## Hf(NEtMe)4 adsorbed on a free sheet of graphene, adsorbed as the whole molecule, 0.77 per square nanometre
r2SCAN+rVV10 results
shortest nonbonded distance from adsorbate H to surface C: 2.79 Å
largest change in Hf-N bond length on adsorption: 0.017 Å